First-principles data

- P63/mmc Ti(0001) on F-43m CuI(111)A, fit 2: r²SCAN+rVV10 with HSE06 band edges (remark: this method failed a lab check: a barrier's change between two metals on one substrate) electron barrier height 0.648 eV, hole barrier height 1.91 eV